Simulation summary

r2SCAN+rVV10 predicts that C4H12N2NiO6S2 [P2_1/c] has a magnetic moment per atom of 0.07 μ_B/atom.

r²SCAN gives Ba2CuZnO4 [P4/mmm] a magnetic moment per atom of 0.00 μ_B/atom.

r²SCAN predicts that Sc3Co [Cmcm] has a magnetic moment per atom of 0.03 μ_B/atom.

r²SCAN predicts that Ni5Si [Amm2] has a magnetic moment per atom of 0.33 μ_B/atom.

r²SCAN predicts that La3Ni6Rh2Pt [R-3m] has a magnetic moment per atom of 0.20 μ_B/atom.

r²SCAN predicts that NbRuB [P-62m] has a magnetic moment per atom of 0.04 μ_B/atom.

r²SCAN gives CaLa4Mg [P4/mmm] a magnetic moment per atom of 0.00 μ_B/atom.

r2SCAN+U predicts that farringtonite-type Co3(PO4)2 has a magnetic moment per atom of 0.00 μ_B/atom.

r²SCAN gives WMn2P12 [C2/c] a magnetic moment per atom of 0.00 μ_B/atom.

r2SCAN+U predicts that Li6CoBr8 [Fm-3m] has a magnetic moment per atom of 0.00 μ_B/atom.

r²SCAN gives GdWB4 [Pbam] a magnetic moment per atom of 1.17 μ_B/atom.

r²SCAN gives Sc6NbO12 [R-3] a magnetic moment per atom of 0.05 μ_B/atom.